Simulation summary

phenacite-type zinc germanate, (11-20)-oriented surface / band alignment (HSE06, as a correction to r2SCAN) (remark: about 0.8 eV less on a face of like energy) / barrier for holes from GaN by HSE06: 2.69 eV
Mo2O9Zn3 in P21/m, monoclinic, (101)-oriented surface / band alignment (HSE06, as a correction to r2SCAN) (remark: about 1.2 eV more on a face of like energy) / barrier for holes from GaN by HSE06: 1.67 eV